DFT results

Compound & Symmetry & System & Theory & Result \\
\hline
In$_4$Se$_3$S & P3m1 & - & PBE+D3(BJ) & a 3.986 Å; unit cell dimension c 16.41 Å; theoretical density 5.355 g/cm3; mean nearest-neighbour distance 2.624 Å \\
Ag6GeCrS8 & Pm & -1% biaxial strain in the (010) plane & GGA-PBEsol & a 6.487 Å; lattice parameter b 7.781 Å; unit cell dimension c 6.654 Å; theoretical density 5.084 g/cm3; mean nearest-neighbour distance 2.272 Å; shortest S–neighbor distance in the first coordination shell 2.083 Å \\